Computed values

Task: estimate the r2SCAN result for Ta4NbV2 (P21/m) (remark: doubtful: it includes the strain energy of another functional's geometry).
Answer: mixing energy relative to Ta4Nb3 and Ta4V3 in the R-3m structure 10.10 meV/atom

Q: What does r2SCAN give for the (100) surface of MgLa2Y (I-4m2) (4.9 Å film)?
A: The density of states within about 0.2 eV of the Fermi energy is 1.441 states/eV per atom.

Q: What does HSE06 give for Ta incorporated on the Sc sublattice in MgScRhIn3 (Pmma) (1 in 4)?
A: The density of states within about 0.4 eV of the Fermi energy is 0.282 states/eV per atom.

Q: What does LDA give for the (100) face of Ti4MoIr3 (I4/mmm) (6.6 Å film)?
A: The density of states within about 0.2 eV of the Fermi energy is 0.859 states/eV per atom.

Q: What does optB86b-vdW give for the (010) surface of SrSiO3 (Pna21) (11.3 Å film)?
A: The electron affinity (EA) is 1.98 eV.

Q: What does BEEF-vdW give for the (10-10) face of Ru3Ir2Co (P-3m1) (9.2 Å film) (remark: doubtful: it includes the strain energy of another functional's geometry)?
A: The surface energy γ is 2.79 J/m^2.

Task: estimate the r2SCAN result for RhAg8 (I4/mmm).
Answer: lattice parameter a 8.594 Å and cell parameter along the c axis 4.098 Å

Q: What does r2SCAN give for a neutral Br vacancy defect (23-fold site) in Sr7H12Br2 (P-6) (63-atom cell)?
A: The net spin magnetic moment per cell is 1 μ_B and the maximum site-projected spin moment is 0.014 μ_B.